First-principles data

When TiMoAl2 in P4/mmm is calculated with DFT (r2SCAN) (remark: elastically unstable), the elastic modulus c11 is 143 GPa, the elastic modulus c12 is 215 GPa, the elastic modulus c13 is 106 GPa, the elastic modulus c33 is 250 GPa, the elastic modulus c44 is 118 GPa and the elastic modulus c66 is 148 GPa.

When Ca2PdScO6 in P21/c is calculated with DFT (r2SCAN), the elastic modulus c11 is 238 GPa, the elastic modulus c12 is 130 GPa, the elastic modulus c13 is 105 GPa, the elastic modulus c22 is 263 GPa, the elastic modulus c23 is 104 GPa and the elastic modulus c33 is 277 GPa.